DFT results

With LDA, we obtain for lithium hexafluoroantimonate(V) (#225) a calculated smallest direct gap of 5.289 eV.
With RS-DDH, we obtain for C26H10F4S4 (P21/c) a calculated smallest direct gap of 3.537 eV.
With HSE06, we obtain for F4 K1 O2 Os1 Rb1 (#8) (P = 16 GPa) a calculated smallest direct gap of 3.164 eV.
Calculations on Hg2 Rb1 Sc1 Te4 (#23) with HSE06 yield a calculated smallest direct gap of 2.373 eV and a hole effective mass (harmonic mean over directions) of 1.359 m_e.